DFT results

When the gas-phase dissociation AlMeEt → AlMe + C2H5 is calculated with B2GP-PLYP-D3(BJ)//ωB97X-D3(BJ) (remark: not checked against measurements), the bond dissociation energy at 0 K is 1.63 eV.

We ran r2SCAN+rVV10 on Al- and Ta-codoped o-HfO2 (Pca2₁), Al at 12.5% and Ta at 12.5% of the cation sublattice (zero stress, one Hf24Al4Ta4O64 SQS supercell, coherent switching, oxygen moving across the cation planes, Pbcm pathway) (remark: this method missed its lab check; real films switch at far lower fields) and found that its intrinsic coercive field from the path's steepest slope (forward) is 16.0 MV/cm and its intrinsic coercive field from the path's steepest slope (backward) is 17.2 MV/cm.